PbO (Fm-3m, no. 225) was studied in PET-OMAD-S (machine-learned potential), where its longitudinal wave speed cL in a polycrystal equals 3.592 km/s, its vt (polycrystal) equals 1.923 km/s and its elastic Debye temperature θD equals 246.8 K.
Ta3Zn (Pm-3n) (on the lattice of Ta3Au) was studied in PET-MAD-S 1.6 (machine-learned potential), where its longitudinal wave speed cL in a polycrystal equals 3.761 km/s, its vt (polycrystal) equals 1.934 km/s and its elastic Debye temperature θD equals 247.5 K.
Within DFT (PBEsol), Cu2Ag2Ni3 (C2/m, no. 12) (at the lattice parameters of Pd3Ag2Cu2) is found to have a longitudinal wave speed cL in a polycrystal of 3.606 km/s, a vt (polycrystal) of 1.839 km/s and an elastic Debye temperature θD of 253.0 K.
Within PET-OMat-S (machine-learned potential), SnIrTiLi (F-43m, no. 216) is found to have a longitudinal wave speed cL in a polycrystal of 4.822 km/s, a vt (polycrystal) of 2.535 km/s and an elastic Debye temperature θD of 336.7 K.
NiRu7 (Fm-3m) was studied in SevenNet-0 (machine-learned potential), where its longitudinal wave speed cL in a polycrystal equals 5.117 km/s, its vt (polycrystal) equals 1.324 km/s and its elastic Debye temperature θD equals 188.2 K.
Ga7Ti (Fm-3m, no. 225) was studied in SevenNet-l3i5 (machine-learned potential), where its longitudinal wave speed cL in a polycrystal equals 3.571 km/s, its vt (polycrystal) equals 0.993 km/s and its elastic Debye temperature θD equals 130.6 K.
Within DFT (PBEsol), TiPt (P2_13, no. 198) (at the lattice parameters of PtAl) is found to have a longitudinal wave speed cL in a polycrystal of 4.564 km/s, a vt (polycrystal) of 0.608 km/s and an elastic Debye temperature θD of 85.12 K.
Within PET-OMat-S (machine-learned potential), CdBe3S4 (P-43m, no. 215) is found to have a longitudinal wave speed cL in a polycrystal of 6.396 km/s, a vt (polycrystal) of 3.487 km/s and an elastic Debye temperature θD of 449.4 K.